CsAlTiO4 (cesium aluminum titanium oxide) (space group I-4) | r2SCAN+rVV10 | frequency of the highest optical mode at q = 0 neglecting LO–TO splitting 980 cm⁻¹ | Raman shift of the strongest line from 120 to 400 cm⁻¹ 300 cm⁻¹ | Raman scattering efficiency of the strongest peak in the 120–400 cm⁻¹ range 34.1 10⁻⁹ per cm and steradian | total Raman efficiency S_tot in the 120–400 cm⁻¹ window without LO lines 70.6 10⁻⁹ per cm and steradian | fraction of the full spectrum's integrated Raman intensity due to the strongest line from 120 to 400 cm⁻¹ 25 %
LiMgCl3 (lithium magnesium chloride) (space group C2/m) | DFT (LDA) | inverse absorption coefficient α⁻¹ at 30.4 nm from time-dependent density functional theory 371.4 nm | inverse absorption coefficient α⁻¹ at 58.4 nm from time-dependent density functional theory 11.9 nm | R(30.4 nm) from TDDFT 0.25 % | R(58.4 nm) from TDDFT 8.1 % | 1/e absorption depth at 30.4 nm normalised to that at 58.4 nm 31.3
TaSiAs (space group P4/nmm) | rev-vdW-DF2 | ΔH_f -0.51 eV/atom
NaGaI4 (sodium gallium iodide) (space group I-4) | r2SCAN+rVV10 | net magnetic moment μ 0.00 μ_B/atom